First-principles data

PBE0-D3(BJ)//ωB97X-D3(BJ) predicts that the gas-phase dissociative electron attachment e⁻ + Hf(CF3)(OMe)3 → Hf(OMe)3⁻ + CF3 (remark: not checked against measurements) has a thermochemical threshold at 0 K of 3.05 eV.

optB88-vdW//r2SCAN+rVV10 predicts that the reaction C6H6N* + H* → aniline at a full inhibitor layer of aniline (bound by aniline + OH* → C6H6N* + H2O; 4.2 per nm²) on amorphous HfO2 with 6.7 OH per nm² (1.19 nm² cell) (remark: r2SCAN+rVV10 missed its lab check on layers' densities and losses; a higher saddle may lie on the way; an unconfirmed saddle; one patch of a glass that a learned potential made) has an activation barrier of 0.62 eV.